Simulation summary

When Ba1 Mg1 N3 Ta1 (Cmcm) is calculated with DFT-r2SCAN, the static k value is 25.